formula & symmetry & system & functional & density of states within about 0.2 eV of the Fermi energy [states/eV per atom] \\
\hline
HfPd4In3 & I4/mmm & (100) surface, 9.3 Å film & HSE06 & 0.367 \\